DFT results

We ran LAK on r²SCAN geometries on an H atom (neighbours Ga at 1.67 Å (which has 4 O); nearest O at 2.43 and 2.56 Å) at an O vacancy holding one H (charge 0; as H on metal; the missing O was bonded to 1 In, 2 Ga and 1 Zn; nearest metals Ga at 1.9 Å, Zn at 2.1 Å, Ga at 2.5 Å, In at 2.7 Å and Ga at 3.3 Å) in amorphous In-Ga-Zn oxide (In:Ga:Zn = 2:3:1) (remark: not checked against measurements; a learned potential made the glass; it may ionize in a larger cell; this form is never the stable one in HSE06) and found that its isotropic ¹H hyperfine coupling is 25.5 MHz, its principal ¹H hyperfine value (smallest in size) is 22.6 MHz, its principal ¹H hyperfine value (middle in size) is 23.2 MHz and its principal ¹H hyperfine value (largest in size) is 30.6 MHz.
We ran HSE06 on r²SCAN geometries on an H that isn't a hydroxyl's at an O vacancy holding one H (charge 0; with one electron trapped on metals) in am-InGaZnO₄ (remark: not checked against measurements; a learned potential made the glass; such forms are almost never the stable ones; most sites may ionize in a larger cell; some sites aren't minima in HSE06; some sites ionize in HSE06; some sites have a separate and much higher structure than the next lower charge's) and found that its isotropic ¹H hyperfine coupling (mean over 34 sites) is 70 MHz, its isotropic ¹H hyperfine coupling (lowest of 34 sites) is 3.0 MHz, its isotropic ¹H hyperfine coupling (highest of 34 sites) is 265 MHz, its scatter (1σ) of the isotropic ¹H hyperfine coupling (over 34 sites) is 73 MHz and its isotropic ¹H hyperfine coupling (mean over the 6 sites where it's bonded to 1 Ga and 1 Zn) is 71 MHz.
When an H atom (neighbours Ga at 1.67 Å (which has 3 O), Zn at 1.75 Å (3 O); nearest O at 2.79 and 2.94 Å) at an O vacancy holding one H (charge 0; as H on metal; the missing O was bonded to 2 Ga and 1 Zn; nearest metals Ga at 2.0 Å, Zn at 2.0 Å, Ga at 2.1 Å, Ga at 3.4 Å and Zn at 3.9 Å) in amorphous In-Ga-Zn oxide (In:Ga:Zn = 1:3:2) is calculated with r²SCAN (remark: not checked against measurements; a learned potential made the glass; this form is never the stable one in HSE06), the isotropic ¹H hyperfine coupling is 53.1 MHz, the principal ¹H hyperfine value (smallest in size) is 46.9 MHz, the principal ¹H hyperfine value (middle in size) is 48.6 MHz and the principal ¹H hyperfine value (largest in size) is 63.8 MHz.
When an H atom (neighbours Zn at 1.65 Å (which has 3 O), Zn at 1.71 Å (3 O); nearest O at 2.91 and 2.96 Å) at an O vacancy holding one H (charge 0; as H on metal; the missing O was bonded to 1 Ga and 2 Zn; nearest metals Zn at 1.7 Å, Ga at 1.9 Å, Zn at 2.3 Å, Zn at 3.2 Å and Zn at 3.4 Å) in non-crystalline Ga-Zn oxide of metal composition Ga:Zn = 1:2 is calculated with LAK on r²SCAN geometries (remark: not checked against measurements; a learned potential made the glass; it may ionize in a larger cell; this form is never the stable one in HSE06), the isotropic ¹H hyperfine coupling is 163 MHz, the principal ¹H hyperfine value (smallest in size) is 159 MHz, the principal ¹H hyperfine value (middle in size) is 162 MHz and the principal ¹H hyperfine value (largest in size) is 169 MHz.
We ran HSE06 on r²SCAN geometries on an H that isn't a hydroxyl's at an O vacancy holding one H (charge 0; with one electron trapped on metals) in amorphous In-Ga-Zn oxide (In:Ga:Zn = 4:1:1) (remark: not checked against measurements; a learned potential made the glass; such forms are almost never the stable ones; most sites may ionize in a larger cell; some sites aren't minima in HSE06; some sites ionize in HSE06; some sites have a separate and much higher structure than the next lower charge's) and found that its isotropic ¹H hyperfine coupling (mean over 10 sites) is 34 MHz, its isotropic ¹H hyperfine coupling (lowest of 10 sites) is 6.0 MHz, its isotropic ¹H hyperfine coupling (highest of 10 sites) is 91 MHz and its scatter (1σ) of the isotropic ¹H hyperfine coupling (over 10 sites) is 31 MHz.
We ran HSE06 on r²SCAN geometries on an H atom (neighbours In at 1.79 Å (which has 5 O), Ga at 2.02 Å (5 O), Zn at 2.04 Å (4 O); nearest O at 2.37 and 2.41 Å) at an O vacancy with one H 3.8 Å away (charge 0; as H on metal; the missing O was bonded to 1 In and 2 Ga; the metals nearest to the vacant site are In at 1.5 Å, Ga at 1.8 Å, Zn at 2.3 Å, Ga at 2.8 Å and Zn at 3.7 Å) in amorphous indium gallium zinc oxide with an atomic ratio of In:Ga:Zn = 1:2:1 (remark: not checked against measurements; a learned potential made the glass; this form is never the stable one in HSE06) and found that its isotropic ¹H hyperfine coupling is 18 MHz, its principal ¹H hyperfine value (smallest in size) is 17.0 MHz, its principal ¹H hyperfine value (middle in size) is 17.3 MHz and its principal ¹H hyperfine value (largest in size) is 19.6 MHz.